manganese ditelluride (MnTe2) (space group No. 227), (111) surface by r²SCAN -> work function 4.58 eV
Ru2P (space group Fm-3m), (110) surface by r²SCAN -> surface energy 1.82 J/m²
In2SbTe5 (space group No. 12) by r2SCAN+rVV10 -> density 5.88 g/cm³, energy above competing phases 61 meV/atom, cohesive energy 2.82 eV/atom, states at Fermi level 0.02 per eV per atom
cesium iodate (CsIO3) (space group No. 11), (010) surface by r²SCAN -> surface energy 0.15 J/m²